With transition-state theory on r²SCAN+rVV10, we obtain for the reaction O-H* + Hf(NMe2)4 → O-Hf(NMe2)3* + HNMe2 (Hf(NMe2)4 = tetrakis(dimethylamido)hafnium) at a full inhibitor layer of acetic acid (bound by AcOH + OH* → C2H3O2* + H2O; 5.4 per nm²), less one molecule per cell, on a-Al2O3 with a surface OH coverage of 7.2 per nm² (at a gas pressure of 10 Pa, in a 1.11 nm² simulation cell) (remark: not checked against measurements; from a constrained structure, not a true saddle; one patch of a glass that a learned potential made; the reference layer relaxed to a lower form; the slab has a lower form; with estimated vibrations) a log10 of the net rate per site in s⁻¹, ignoring competing reactions (150 °C) of -20.2, a log10 of the net rate per site in s⁻¹, ignoring competing reactions (250 °C) of -17.5 and a log10 of the net rate per site in s⁻¹, ignoring competing reactions (350 °C) of -15.6. With transition-state theory on optB88-vdW//r²SCAN+rVV10, we obtain for the reaction Ru(tmm)(CO)3 → Ru(tmm)(CO)2* + CO* (Ru(tmm)(CO)3 = tricarbonyl(trimethylenemethane)ruthenium) at a full inhibitor layer of N,N-dimethylaniline (bound by PhNMe2 → C8H10N* + ½ H2; 1.9 per nm²), less one molecule per cell, on Ru(0001) (clean surface) (at a gas pressure of 10 Pa, in a 1.57 nm² simulation cell) (remark: not checked against measurements; with estimated vibrations) a log10 of the net rate per site in s⁻¹, ignoring competing reactions (150 °C) of 4.2, a log10 of the net rate per site in s⁻¹, ignoring competing reactions (250 °C) of 4.2 and a log10 of the net rate per site in s⁻¹, ignoring competing reactions (350 °C) of 4.1. With transition-state theory on rev-vdW-DF2//r²SCAN+rVV10, we obtain for the reaction HfCp(NMe2)3 → Hf(C5H5)(NMe2)2* + NMe2* (HfCp(NMe2)3 = (cyclopentadienyl)tris(dimethylamido)hafnium) at a full inhibitor layer of methanethiol (bound by MeSH → CH3S* + ½ H2; 8.1 per nm²), less one molecule per cell, on W(110) (clean surface) (at a gas pressure of 10 Pa, in a 1.48 nm² simulation cell) (remark: not checked against measurements; from a constrained structure, not a true saddle; its electronic state is in doubt; the final products' energy is unknown; the reference layer relaxed to a lower form; with estimated vibrations) a log10 of the net rate per site in s⁻¹, ignoring competing reactions (150 °C) of -59.5, a log10 of the net rate per site in s⁻¹, ignoring competing reactions (250 °C) of -49.5 and a log10 of the net rate per site in s⁻¹, ignoring competing reactions (350 °C) of -42.7. Calculations on the reaction Ru(EtCp)2 → C14H17Ru* + H* (by C-H scission; Ru(EtCp)2 = bis(ethylcyclopentadienyl)ruthenium) at a full inhibitor layer of acetylacetone (enol) (bound by Hacac → C5H7O2* + ½ H2; 2.7 per nm²) on Cu(111) (clean surface) (at a gas pressure of 10 Pa, in a 1.48 nm² simulation cell) with transition-state theory on r²SCAN+rVV10 (remark: not checked against measurements; an unconfirmed saddle; assumes that the H is carried off; the inhibitors move aside, over an unknown barrier; with estimated vibrations) yield a log10 of the net rate per site in s⁻¹, ignoring competing reactions (150 °C) of -10.7, a log10 of the net rate per site in s⁻¹, ignoring competing reactions (250 °C) of -8.8 and a log10 of the net rate per site in s⁻¹, ignoring competing reactions (350 °C) of -7.4.